formula; space group; theory; remark; E_mix (ref. NaLaSe2 and NaLaS2, both R-3m) [meV per atom]
La2Na2SeS3; Cm; r2SCAN+D3(BJ)-ATM; doubtful: it includes the strain energy of another functional's geometry; 3.237